DFT results

According to r²SCAN+rVV10, the (011) surface plane of BaZn2O3 (Immm) has a surface energy per unit area of 1.02 J/m2.
According to r²SCANh, Nd2Sn2O7 (neodymium stannate) (Fd-3m) (remark: 4f moments left out) has a magnetization M of 0.00 μB per atom.